SnFe₃Mg₄P₁₆O₄₈ [P1̄, No. 2] by r2SCAN+U → D_calc 3.06 g cm⁻³, energy relative to the most stable decomposition products 24 meV per atom
wurtzite-stannite copper cadmium germanium sulfide [Pmn2₁, No. 31] by r2SCAN+rVV10 → D_calc 4.68 g cm⁻³, energy relative to the most stable decomposition products -4 meV per atom, cohesive energy per atom 3.76 eV per atom [measured: density = 4.6067 g/cm³ (orthorhombic, X-ray density)]
SnCdAg₂Te₄ [I4̄, No. 82] by r2SCAN+rVV10 → D_calc 5.96 g cm⁻³, energy relative to the most stable decomposition products 21 meV per atom, cohesive energy per atom 2.87 eV per atom
Hf2Zr2Co2In5 [P2/m] by DFT (r2SCAN) → D_calc 9.26 g cm⁻³, energy relative to the most stable decomposition products 1 meV per atom, cohesive energy per atom 4.52 eV per atom, density of states at the Fermi energy 0.31 per eV per atom